Ba2Se2S (P-1) by PBEsol -> heat of formation -1.62 eV/atom
Ir2CoAl4 (R-3m) by MACE-MPA-0 (machine-learned potential) -> heat of formation -0.77 eV/atom
B5AlP4As2 (P3m1) by PET-MAD-S 1.6 (machine-learned potential) -> heat of formation -0.17 eV/atom
Mg2SnGeN4 (I-4) by LDA -> heat of formation -0.74 eV/atom
YHfCu4 (P4/mmm) by WC -> heat of formation -0.13 eV/atom
Sc4SnSiO4 (Cmmm) by r2SCAN+rVV10 -> heat of formation -2.62 eV/atom
LaPdZn2 (R3m) by AM05 -> heat of formation -0.50 eV/atom
LaInS2 (R-3m) by r2SCAN+rVV10 (remark: doubtful: it includes the strain energy of another functional's geometry) -> heat of formation -1.67 eV/atom
WPt2S2Se4 (P3m1) by revTPSS (remark: doubtful: it includes the strain energy of another functional's geometry) -> heat of formation -0.27 eV/atom
TiNbCN (P4/mmm) by BEEF-vdW -> heat of formation -1.07 eV/atom
HfZrSi4C6 (Cm) by PET-OMat-S (machine-learned potential) -> heat of formation -0.08 eV/atom
TaNb2TiN4 (P3m1) by HSE06 (remark: doubtful: it includes the strain energy of another functional's geometry) -> heat of formation -1.33 eV/atom